DFT results

* Li at an Ru site in a-Ru₃₇Ta₃₇N₂₆, mean value over the sites sampled: r²SCAN (remark: a learned potential made the glass) Bader effective charge of Li, positive for electron loss 0.84 e, Bader atomic volume of Li 3.0 Å^3, local magnetic moment of Li 0 Bohr magnetons, distance from Li to its nearest neighbor 2.31 Å
* amorphous InGaZnO₄ after 7.7 per nm² O-to-2 F replacements on the bare surface, recoil ejection of In from the surface, kick along the outward normal to the In atom, which has 2 In-O and 4 In-F bonds to the surface and lies 1.78 Å below the highest atom, 1.16 nm² cell at 0 K, one trajectory after a recoil of 8.822 eV, the departing fragment being the kicked atoms with any ligands that hung on them, less any that have broken away: r²SCAN molecular dynamics (remark: may be off, as the trajectory didn't conserve energy well; a learned potential made the glass) total on-site magnetic moment of the departing fragment's atoms at 14.87 fs 0.00 Bohr magnetons, total on-site magnetic moment of the departing fragment's atoms at 31.3 fs 0.00 Bohr magnetons, total on-site magnetic moment of the departing fragment's atoms at 49.3 fs 0.00 Bohr magnetons, total on-site magnetic moment of the departing fragment's atoms at 70.3 fs 0.00 Bohr magnetons, total on-site magnetic moment of the departing fragment's atoms at 106.3 fs 0.00 Bohr magnetons, total on-site magnetic moment of the departing fragment's atoms at 166.31 fs 0.00 Bohr magnetons
* ZrB2 [P6/mmm], Zn migration by the vacancy mechanism, on Zr's site, paired with a vacancy of Zr: PBEsol on r²SCAN geometries (remark: not checked against measurements; activation energies built on it missed their lab check) barrier to migration parallel to the (001) plane 4.59 eV, upper bound on the migration barrier for three-dimensional diffusion 8.40 eV, E_saddle,max (solute hops) − E_min (solute–vacancy pair) 0.13 eV
* rhombohedral ordered PbZr₀.₅Ti₀.₅O₃ [R3m, #160], Pd incorporated on the Zr sublattice (PdZr): r²SCAN (remark: this charge state isn't settled) shortest Pd–O separation, defect charge +5 1.96 Å, displacement of Pd from the lattice site in charge state +5 0.18 Å, shortest Pd–O separation, defect charge 0 1.97 Å, displacement of Pd from the lattice site in charge state 0 0.23 Å, shortest Pd–O separation, defect charge -2 2.16 Å, displacement of Pd from the lattice site in charge state -2 0.12 Å
* hexagonal AlN (P63mc) with Te substituting for 6.25% of the N atoms (3.0×10²¹ cm⁻³), neutral dopants in a periodic supercell, undoped r2SCAN lattice parameters, without SOC: LAK on r²SCAN geometries (remark: not checked against measurements; the structure may be peculiar to so small a cell) calculated lowest minority-spin in-gap impurity band centre, E − E_VBM 0.31 eV, calculated onset of the lowest minority-spin impurity band in the gap relative to E_VBM 0.00 eV, calculated EIB,top − E_VBM for the lowest minority-spin in-gap impurity band 1.40 eV, filling of the lowest minority-spin impurity-derived band between the VBM and CBM 100 %, percentage of the lowest minority-spin impurity band in the gap residing on Te 43 %, projection of the lowest minority-spin in-gap impurity band onto the atoms adjacent to Te 9 %
* (101) face of alpha-cristobalite SiO₂ with 2.4 O-bound trimethylsilyl groups and 2.4 OH groups per square nanometre, S atom (in COS; bonded to C) of reacted COS (turned into C2H3OS (with CH3 from the slab, on Si)), coverage = 0.61/nm2: PBEsol ΔSCF on r²SCAN+rVV10 geometries (remark: not checked against measurements; one of several forms of this termination; other products may be lower) chemical shift ΔEb of the sulfur 2p3/2 binding energy relative to sulfur bonded to carbon in COS vapour -3.50 eV
* 4H-SiC(0001):OH, with a 1:1 ratio of OH to top-layer Si atoms, ordered monolayer of the silanetriol C12H12O3Si (O-H* + R-Si(OH)3 → O-Si(OH)2R* + H2O, R = biphenyl-4-yl): r²SCAN+rVV10 on rev-vdW-DF2 geometries (remark: not checked against measurements; on the hexagonally stacked one of this polytype's two terraces; the silanes aren't cross-linked; a small difference, which magnifies errors) energy change per molecule added on taking the packing density from 3.49 to 4.07 per nm² (negative if energy is released) 0.4 eV
* Ni(CH₂CHCH₂)₂ adsorbed at 13.4 Si nm⁻² precoverage on the Ni-terminated δ-Ni₂Si(100) surface (axes b<a<c), simulation cell of 1.05 nm² in the surface plane: rev-vdW-DF2 (remark: this method missed its lab check on clean surfaces; the surface itself rearranges; the clean surface was searched harder than the layer; it binds differently on the clean surface) ΔΔE_ads vs. clean surface (positive = weaker binding) 0.12 eV
* diffusion of the interstitial H along the coincidence interface of RuAl(110) with N-terminated TiN(111), 13:21 surface unit cells, twist angle 11.3°, in-plane strain in TiN of 1.7% and -1.2%: RPBE (remark: the same calculation in r2SCAN missed its lab check; an idealized interface) migration energy barrier in the [001] direction 0.48 eV, migration energy barrier in the [11̄0] direction 0.48 eV, excess migration barrier over bulk for the easiest direction 0.29 eV, migration barrier in the easiest direction minus the bulk's, plus the segregation energy 0.04 eV
* Si [Fd-3m], Au on Si's site at the perfect screw dislocation, Burgers vector 1/2⟨110⟩, line along ⟨110⟩, core structure: glide set, reconstructed with a double period, one defect per 15.4 Å of line: r²SCAN dNN(Au), bulk, q = 0 2.42 Å, Löwdin charge of Au in the bulk, charge state 0 0.69 e, local magnetic moment of Au in the bulk host, charge state 0 (Hirshfeld partitioning) 0.56 Bohr magnetons, relaxation volume in the bulk, charge state 0 3.2 Å^3
* perovskite phase of LaLuO₃, film orientation: (110), biaxial strain: 0%, SG: P1̄, axes: pseudocubic, a ≤ b: PBEsol on r²SCAN+rVV10 geometries (remark: not checked against measurements) average BEC of La along a 4.30 e, mean Born charge of lanthanum in the b direction 3.80 e, ⟨Z*cc⟩ of La 4.30 e, average BEC of Lu along a 3.84 e, mean Born charge of lutetium in the b direction 3.79 e, ⟨Z*cc⟩ of Lu 3.84 e
* gallium phosphide, Sn incorporated on the P sublattice (SnP), spin state with total moment 1 μB for defect charge 0 and 0 μB for defect charge -1: DD-r²SCAN (remark: such barriers missed their lab check, and real ones can be far lower) hole capture barrier from Marcus theory (initial charge state -1) 0.16 eV
* t-HfO₂:Ca (P42/nmc) with 6.25% Ca on the cation sublattice and 3.12% charge-compensating V_O on the O sublattice, lattice-matched to the polar phase's (111) plane under 0% biaxial strain, own minimum-energy orientation, cation disorder from a single Hf₃₀Ca₂O₆₂ SQS: r²SCAN+rVV10 (remark: the tetragonal cell is distorted, and is tetragonal only on average) mean bond length at O sites 2.143 Å
* orthorhombic disilicon dinitride oxide [Cmc2₁, #36], P interstitial (Pᵢ): r²SCAN with HSE06 band edges (remark: a lower state may be missing; an unsure finite-size correction; the host's gap may be too narrow) (−/3−) level's depth below the conduction band minimum 1.25 eV
* cubic indium phosphide [F4̄3m, #216], V_P at the P core of the perfect 60° dislocation, Burgers vector 1/2⟨110⟩, line along ⟨110⟩, glide plane (111), core structure: glide set, with a 5/7 ring and a single period, one defect per 16.7 Å of line: r²SCAN (remark: this method missed its lab check in Si; includes the potential of a charged line, which depends on the cell) segregation energy to the dislocation for charge state +1, sign chosen so that positive means attraction 2.11 eV, segregation energy to the dislocation for charge state -1, sign chosen so that positive means attraction 2.01 eV
* atomic I adsorbed on Si-terminated CoSi2(111) precovered with 2.7 Me-amd per nm², 1.49 nm² cell, Me-amd: N,N'-dimethylacetamidinate: optB88-vdW//rev-vdW-DF2 (remark: the same calculation in rev-vdW-DF2 missed its lab check on clean surfaces; the layer rearranges into a lower form than its reference; the layer has a lower arrangement that the search missed) Ead (negative = bound) -2.87 eV
* amorphous Ga₂O₃, Ga atom (bonded to 5 O; 3.68 Å from the defect) at interstitial H (charge -1; as H on metal; nearest metals Ga at 1.6 Å, Ga at 2.0 Å, Ga at 2.7 Å, Ga at 2.9 Å and Ga at 2.9 Å): HSE06 on r²SCAN geometries (remark: such values missed their lab check; a learned potential made the glass; usually not the lowest form at this charge) ⁷¹Ga quadrupolar coupling constant C_Q 5.5 MHz
* amorphous indium gallium zinc oxide with an atomic ratio of In:Ga:Zn = 2:3:1, Zn atom (bonded to 4 O at 1.91 to 1.97 Å), defect-free, melt-quenched sample 7: r²SCAN with semicore states (remark: such values missed their lab check; a learned potential made the glass; the sign means little, as η is near 1) ⁶⁷Zn NQCC (C_Q) -15.7 MHz
* zincblende ZnS(110) surface with one H₂S adsorbed per surface Zn atom and 1/3 of the molecules dissociated to SH + H, band of the S-H stretch of weakly hydrogen-bonded SH2 bonded to Zn (the higher in wavenumber of 2 such; one mode per cell) at the reacting site before the step S-H* + HfCl4 → S-HfCl3* + HCl, lateral cell size 1.2 nm²: PBEsol (remark: not checked against measurements; rough, from few k-points) IR intensity per cell summed over both in-plane directions 940 km/mol
* amorphous In₂O₃, O atom (bonded to 4 In at 2.11 to 2.44 Å), defect-free, melt-quenched sample 5: r²SCAN with semicore states (remark: such values missed their lab check; a learned potential made the glass) NQCC C_Q for ¹⁷O -2.96 MHz
* β-Si₃N₄(0001) with 6.0 NH₂/nm² and 6.0 NH/nm², band of the scissor of NH2 bonded to Hf and Si (2 modes per cell) at the reacting site after the step N-H* + N-Hf(NH2)3* → (N)2Hf(NH2)2* + NH3 (earlier: HfCl4 binds at N-H and loses Cl as HCl, then NH3 replaces the grafted group's Cl with NH2, releasing HCl (three times)), lateral cell size 1.5 nm²: rev-vdW-DF2 (remark: such values missed their lab check in r2SCAN+rVV10; the product may have lower forms) intensity-weighted band centre (harmonic) 1514 1/cm
* gaseous Mn(OH)(hfac)⁺, quintet, cation of: (hexafluoroacetylacetonato)(hydroxo)manganese: ωB97X-D3(BJ) minimum Mn–O distance between central atom and ligand 1.711 Å, largest Mn–O separation between centre and ligand 1.861 Å, smallest oxygen–manganese–oxygen angle 93 deg, widest O–Mn–O angle 155 deg
* amorphous Ga-Zn oxide (Ga:Zn = 1:5), Zn atom (neighbours O at 1.92, 1.95, 1.95 and 2.05 Å; nearest metal Ga at 3.06 Å; 5.05 Å from the defect) at an O vacancy holding one H (charge 0; as H on metal; the missing O was bonded to 4 Zn; nearest metals Zn at 2.0 Å, Zn at 2.0 Å, Zn at 2.1 Å, Zn at 2.3 Å and Zn at 3.5 Å): HSE06 on r²SCAN geometries (remark: a learned potential made the glass; it may ionize in a larger cell; this form is never the stable one in HSE06) integrated s spin density within the atom's PAW sphere 0.003 electrons, p-electron spin moment of the atom within its PAW sphere 0.002 electrons, local d spin magnetization in the PAW sphere 0.001 electrons
* reaction 2/3 ScSi(s) + SiH2I2(g) → 2/3 ScI3(s) + 5/3 Si(s) + H2(g): r²SCAN+rVV10//rev-vdW-DF2 (remark: not checked against measurements) electronic energy change of the reaction, ΔE -2.12 eV, ΔrG at 200 °C, pi = 1 bar for every gas -1.83 eV, ΔrG at 300 °C, pi = 1 bar for every gas -1.77 eV, ΔrG at 400 °C, pi = 1 bar for every gas -1.72 eV